{"compound": "BiSbSe3", "space_group": "Cm", "method": "DFT (r2SCAN)", "calculated density [g cm⁻³]": 6.086, "mean nearest-neighbour distance [Å]": 2.774, "cell parameter a [Å]": 14.27, "b [Å]": 8.192, "c-axis length [Å]": 11.92, "conventional unit cell angle β [deg]": 117.2}
{"compound": "monoclinic Mg2VTaN4", "space_group": "P2/m", "method": "DFT-PBEsol", "calculated density [g cm⁻³]": 7.150, "mean nearest-neighbour distance [Å]": 2.113, "cell parameter a [Å]": 5.155, "b [Å]": 2.994, "c-axis length [Å]": 5.352, "conventional unit cell angle β [deg]": 108.9}
{"compound": "A15 Ti3Ir", "system": "+1% [001] uniaxial strain", "method": "DFT (r2SCAN)", "calculated density [g cm⁻³]": 8.938, "mean nearest-neighbour distance [Å]": 2.567, "minimum first-shell distance around Ti [Å]": 2.483, "longest center-to-vertex distance in the Ti coordination polyhedron [Å]": 3.076, "⟨ε⊥⟩ [%]": -0.463}
{"compound": "cubic TiRh3B", "space_group": "Pm-3m", "method": "DFT (r2SCAN)", "calculated density [g cm⁻³]": 9.209, "mean nearest-neighbour distance [Å]": 2.191, "cell parameter a [Å]": 4.046, "Ti-site bond length averaged over the 12 nearest neighbours [Å]": 2.861}
{"compound": "orthorhombic Pt2FeSi", "space_group": "Fmmm", "method": "DFT (r2SCAN)", "calculated density [g cm⁻³]": 14.21, "mean nearest-neighbour distance [Å]": 2.464, "cell parameter a [Å]": 7.221, "b [Å]": 7.508, "c-axis length [Å]": 8.176, "Fe-site bond length averaged over the 2 nearest neighbours [Å]": 2.413}
{"compound": "trigonal CsRbSnF6", "space_group": "P312", "method": "hybrid DFT (HSE06)", "calculated density [g cm⁻³]": 3.439, "mean nearest-neighbour distance [Å]": 2.194, "cell parameter a [Å]": 6.631, "c-axis length [Å]": 5.718, "Rb-site bond length averaged over the 6 nearest neighbours [Å]": 2.781}
{"compound": "hexagonal ZrNi2In3", "space_group": "P6/mmm", "method": "DFT (r2SCAN)", "calculated density [g cm⁻³]": 8.309, "mean nearest-neighbour distance [Å]": 2.709, "cell parameter a [Å]": 5.581, "c-axis length [Å]": 4.098, "In-site bond length averaged over the 8 nearest neighbours [Å]": 2.698}
{"compound": "orthorhombic Ti3NbCN3", "space_group": "Amm2", "method": "DFT (r2SCAN)", "calculated density [g cm⁻³]": 6.051, "mean nearest-neighbour distance [Å]": 2.119, "cell parameter a [Å]": 3.035, "b [Å]": 6.092, "c-axis length [Å]": 8.626, "Ti-site bond length averaged over the 6 nearest neighbours [Å]": 2.142}
{"compound": "orthorhombic Y2Ni3RhB4C2", "space_group": "C222", "method": "DFT (r2SCAN)", "calculated density [g cm⁻³]": 6.526, "mean nearest-neighbour distance [Å]": 1.869, "cell parameter a [Å]": 5.048, "b [Å]": 10.47, "c-axis length [Å]": 5.047, "Ni-site bond length averaged over the 4 nearest neighbours [Å]": 2.099}
{"compound": "monoclinic V2AlO6", "space_group": "C2/m", "method": "DFT (r2SCAN)", "calculated density [g cm⁻³]": 3.447, "mean nearest-neighbour distance [Å]": 1.736, "cell parameter a [Å]": 10.11, "b [Å]": 3.013, "c-axis length [Å]": 7.663, "conventional unit cell angle β [deg]": 111.9}
{"compound": "cubic NaPbHfNbO6", "space_group": "F-43m", "method": "DFT (r2SCAN)", "calculated density [g cm⁻³]": 7.526, "mean nearest-neighbour distance [Å]": 2.164, "cell parameter a [Å]": 8.080, "Pb-site bond length averaged over the 12 nearest neighbours [Å]": 2.857}
{"compound": "rhombohedral Ga3AlNP3", "space_group": "R3m", "method": "DFT (r2SCAN)", "calculated density [g cm⁻³]": 3.944, "mean nearest-neighbour distance [Å]": 2.208, "cell parameter a [Å]": 3.709, "c-axis length [Å]": 36.38, "P-site bond length averaged over the 4 nearest neighbours [Å]": 2.319}
{"compound": "trigonal CaLaNi2Pb2", "space_group": "P-3m1", "method": "DFT (r2SCAN)", "calculated density [g cm⁻³]": 8.513, "mean nearest-neighbour distance [Å]": 2.865, "cell parameter a [Å]": 4.619, "c-axis length [Å]": 7.504, "Ni-site bond length averaged over the 3 nearest neighbours [Å]": 2.667}
{"compound": "rock-salt indium phosphide", "space_group": "Fm-3m", "system": "-0.5% (001) biaxial strain", "method": "DFT (r2SCAN)", "calculated density [g cm⁻³]": 5.873, "mean nearest-neighbour distance [Å]": 2.734, "minimum first-shell distance around P [Å]": 2.734, "longest center-to-vertex distance in the P coordination polyhedron [Å]": 2.757, "(001) out-of-plane strain [%]": 0.309, "expt.": "unstrained InP (F-43m): density 4.79 g/cm³ (300 K)"}
{"compound": "tetragonal SrLiZnAs2", "space_group": "I-4m2", "method": "DFT (r2SCAN)", "calculated density [g cm⁻³]": 4.957, "mean nearest-neighbour distance [Å]": 2.706, "cell parameter a [Å]": 4.192, "c-axis length [Å]": 11.81, "Li-site bond length averaged over the 4 nearest neighbours [Å]": 2.552}
{"compound": "monoclinic MnRh2WO8", "space_group": "P2/m", "method": "DFT (r2SCAN)", "calculated density [g cm⁻³]": 7.540, "mean nearest-neighbour distance [Å]": 1.935, "cell parameter a [Å]": 4.557, "b [Å]": 6.065, "c-axis length [Å]": 4.563, "conventional unit cell angle β [deg]": 90.24}
{"compound": "orthorhombic ordered Cd0.5Zn0.5GeO2", "space_group": "Imm2", "method": "r2SCAN+rVV10", "calculated density [g cm⁻³]": 5.888, "mean nearest-neighbour distance [Å]": 2.040, "cell parameter a [Å]": 5.182, "b [Å]": 5.463, "c-axis length [Å]": 7.712, "Ge-site bond length averaged over the 4 nearest neighbours [Å]": 2.012}
{"compound": "orthorhombic Sr2Ni3O5", "space_group": "Cmmm", "method": "DFT (r2SCAN)", "calculated density [g cm⁻³]": 5.553, "mean nearest-neighbour distance [Å]": 2.022, "cell parameter a [Å]": 3.758, "b [Å]": 19.40, "c-axis length [Å]": 3.538, "Ni-site bond length averaged over the 4 nearest neighbours [Å]": 1.894}
{"compound": "tetragonal Si5C3", "space_group": "P-4m2", "system": "under an applied pressure of 1.5 GPa", "method": "DFT (r2SCAN)", "calculated density [g cm⁻³]": 3.071, "mean nearest-neighbour distance [Å]": 1.994, "minimum first-shell distance around Si [Å]": 1.830, "longest center-to-vertex distance in the Si coordination polyhedron [Å]": 2.652, "relative change in volume ΔV/V0 [%]": -10.65}
{"compound": "tetragonal TiSnN2H2", "space_group": "P4mm", "method": "DFT (r2SCAN)", "calculated density [g cm⁻³]": 5.107, "mean nearest-neighbour distance [Å]": 2.113, "cell parameter a [Å]": 3.592, "c-axis length [Å]": 4.955, "Sn-site bond length averaged over the 8 nearest neighbours [Å]": 2.216}
{"compound": "monoclinic TiCoB2", "space_group": "P21/c", "method": "DFT (r2SCAN)", "calculated density [g cm⁻³]": 5.866, "mean nearest-neighbour distance [Å]": 1.944, "cell parameter a [Å]": 5.821, "b [Å]": 4.302, "c-axis length [Å]": 5.807, "conventional unit cell angle β [deg]": 90.48}
{"compound": "monoclinic LaAuO2", "space_group": "P2/c", "method": "DFT (r2SCAN)", "calculated density [g cm⁻³]": 8.371, "mean nearest-neighbour distance [Å]": 2.223, "cell parameter a [Å]": 3.936, "b [Å]": 8.391, "c-axis length [Å]": 5.845, "conventional unit cell angle β [deg]": 130.9}
{"compound": "cubic ordered Sc0.25Ga0.75N", "space_group": "P-43m", "method": "hybrid DFT (HSE06)", "calculated density [g cm⁻³]": 5.314, "mean nearest-neighbour distance [Å]": 1.978, "cell parameter a [Å]": 4.593, "Ga-site bond length averaged over the 4 nearest neighbours [Å]": 1.967}
{"compound": "Pd9Ni2Se", "space_group": "P4/mmm", "method": "DFT-PBEsol", "calculated density [g cm⁻³]": 11.26, "mean nearest-neighbour distance [Å]": 2.681, "cell parameter a [Å]": 3.827, "c-axis length [Å]": 11.63, "Se-site bond length averaged over the 12 nearest neighbours [Å]": 2.776}
{"compound": "trigonal SbAl3N2P2", "space_group": "P3m1", "method": "DFT (r2SCAN)", "calculated density [g cm⁻³]": 3.896, "mean nearest-neighbour distance [Å]": 2.064, "cell parameter a [Å]": 3.233, "c-axis length [Å]": 13.78, "Sb-site bond length averaged over the 4 nearest neighbours [Å]": 2.895}
{"compound": "orthorhombic SrPbSi", "space_group": "Pnma", "method": "DFT-PBEsol", "calculated density [g cm⁻³]": 6.469, "mean nearest-neighbour distance [Å]": 3.031, "cell parameter a [Å]": 7.550, "b [Å]": 4.592, "c-axis length [Å]": 9.563, "Pb-site bond length averaged over the 4 nearest neighbours [Å]": 2.977}
{"compound": "Cr2RhCu", "space_group": "P4/mmm", "method": "DFT-PBEsol", "calculated density [g cm⁻³]": 9.316, "mean nearest-neighbour distance [Å]": 2.529, "cell parameter a [Å]": 3.576, "c-axis length [Å]": 3.770, "Rh-site bond length averaged over the 12 nearest neighbours [Å]": 2.575}
{"compound": "tetragonal Ir3Au", "space_group": "P4/mmm", "method": "DFT (r2SCAN)", "calculated density [g cm⁻³]": 21.31, "mean nearest-neighbour distance [Å]": 2.703, "cell parameter a [Å]": 2.763, "c-axis length [Å]": 7.897, "shortest Au–X distance (X any atom) [Å]": 2.763}
{"compound": "tetragonal copper dialuminide", "space_group": "I4/mmm", "method": "DFT (r2SCAN)", "calculated density [g cm⁻³]": 4.578, "mean nearest-neighbour distance [Å]": 2.610, "cell parameter a [Å]": 2.747, "c-axis length [Å]": 11.30, "Cu-site bond length averaged over the 8 nearest neighbours [Å]": 2.610, "expt.": "a = 4.04 Å (θ' (tetragonal)); CuAl2 (θ, tetragonal, I4/mcm): density 4.34 g/cm³"}
{"compound": "monoclinic ordered Mg0.5Zn0.5S", "space_group": "Pm", "method": "hybrid DFT (HSE06)", "calculated density [g cm⁻³]": 3.003, "mean nearest-neighbour distance [Å]": 2.382}
{"compound": "Pb2GaNbO6", "space_group": "Fm-3m", "method": "DFT (r2SCAN)", "calculated density [g cm⁻³]": 8.902, "mean nearest-neighbour distance [Å]": 2.151, "cell parameter a [Å]": 7.948, "Ga-site bond length averaged over the 6 nearest neighbours [Å]": 1.988}
{"compound": "orthorhombic MgYNO", "space_group": "Pca21", "method": "DFT (r2SCAN)", "calculated density [g cm⁻³]": 4.597, "mean nearest-neighbour distance [Å]": 2.092, "cell parameter a [Å]": 4.915, "b [Å]": 8.699, "c-axis length [Å]": 4.840, "Y-site bond length averaged over the 5 nearest neighbours [Å]": 2.388}